First-principles data

[WC] K3BP2 [C2/c], neutral P vacancy, 24-atom cell, from the pure elements (remark: doubtful: it includes the strain energy of another functional's geometry): formation energy E_f = 3.5 eV
[r²SCAN] Fe₃PtPd₃Ni₅ [Pm], neutral Fe antisite on the Pd site (Fe_{Pd}) (next to 4 Fe, 3 Ni, 3 Pd and 2 Pt), 24-atom supercell, referenced to the pure elements: formation energy E_f = 0.1 eV